First-principles data

formula & symmetry & case & method & remark & result \\
\hline
reaction Ni(CH2CHCH2)(Cp)* → Ni(CH2CHCH)(Cp)* + H* on Ni-terminated δ-Ni2Si(100) (axes b < a < c) precovered with 3.8 Cl per nm² & - & surface cell area 1.05 nm² & RPBE//rev-vdW-DF2 & the barrier may be too high, as the path starts above the reactants' lowest state; the layer rearranges into a higher form than its reference, and a lower one may exist; it binds differently on the clean surface & energy of the transition state less that on the clean surface, both relative to the gas 1.26 eV \\
HfZrO4 & Pc & W on Hf's site next to a vacancy of O, polar orthorhombic phase, Hf and Zr in alternate (001) planes, charge -1, spin 1/2, on the O site with 1 Hf and 2 Zr at a mean 2.11 Å, about C1 symmetry, nucleus: O with 2 Zr at 2.02 to 2.19 Å and 1 Hf at 2.11 Å, 3.56 Å from the atom with the most spin & DFT-HSE06 & this charge is never the stable one; the ground state is unsure & principal ¹⁷O hyperfine value (smallest in size) -2.73 MHz; principal ¹⁷O hyperfine value (middle in size) -2.74 MHz; principal ¹⁷O hyperfine value (largest in size) -7.46 MHz; core-polarization part of the isotropic ¹⁷O hyperfine coupling 1.14 MHz \\
zinc-blende GaAs & F-43m & Na on Ga's site, net spin 0 μB at charge 0 and 1 μB at charge -1 & DFT-r2SCAN & the spin is unsure; may be a broken-symmetry spin state; depends on the cell's size; this method missed its lab check & transition level above valence band (0/-1) 0.11 eV; transition level below conduction band (0/-1) 0.85 eV \\
hexagonal La2O3 & P-3m1 & Ge_La, total spin moment of 0 μB in the -1 charge state and 1 μB in the -2 charge state & DFT-r2SCAN & one charge is never the lowest (negative U); such energies were too low in their lab check & vertical photoionization energy (electron release from charge -2) 2.03 eV \\